First-principles data

r²SCAN run on SeSnY2 in R-3m finished: volume per atom = 27 A^3/atom
r²SCAN+rVV10 run on ordered GaSb0.875As0.125 in F-43m finished: volume per atom = 28 A^3/atom